We ran rev-vdW-DF2 on the elementary step *CH3CCHC(CH2)O → *CH2CCHC(CH2)O + *H on the Ni/Si-terminated (010) facet of NiSi in the cell setting with b < a < c (remark: not checked against measurements) and found that its reaction energy relative to isolated adsorbed species, without coadsorbate interactions is 0.04 eV.
We ran rev-vdW-DF2 on the dissociation of adsorbed CH3CH2I into adsorbed CH2CH2I and H on CH2CHCHCH2-precovered Mo(110) (1.8 CH2CHCHCH2 per nm²) (A = 1.12 nm²) (remark: not checked against measurements; an adsorbed state may be short-lived; the layer has a lower arrangement that the search missed) and found that its reaction energy relative to isolated adsorbed species, without coadsorbate interactions is -0.54 eV.